Simulation summary

| compound | symmetry | case | theory | remark | surface formation energy [J m⁻²] |
|---|---|---|---|---|---|
| AuSrP | P2$_{1}$3 | (001) slab, film thickness 13.1 Å | SevenNet-0 (machine-learned potential) | - | 0.55 |
| MgHgZnTe3 | Cm | (010) surface, 6.7 Å film | HSEsol | doubtful: it includes the strain energy of another functional's geometry | 0.31 |